DFT results

compound, symmetry, system, theory, remark, result
InGaZnO4 in the amorphous phase, -, "O vacancy (charge +1; the missing O was bonded to 2 In and 2 Zn; nearest metals In at 2.1 Å, Zn at 2.4 Å, In at 2.4 Å, Zn at 2.8 Å and Zn at 3.8 Å)", HSE06 on r2SCAN geometries, not checked against measurements; a learned potential made the glass; it may ionize in a larger cell; this form is never the stable one in HSE06, "RMS field spread σB of the whole In, Ga and H EPR hyperfine pattern about its center of gravity 507.7 mT; rms width of the whole ESR spectrum from In, Ga and H hyperfine coupling with the dominant nucleus omitted 59.4 mT; effective fraction of the ~170-atom cell over which the spin is delocalised (participation ratio) 0.042"
α-quartz silica, P3_221, substitutional Cu on the Si site, DFT-r2SCAN, the spin is unsure, Cu local moment for q = -1 (PAW sphere) 1.03 μ_B; Cu local moment for q = -2 (PAW sphere) 0.73 μ_B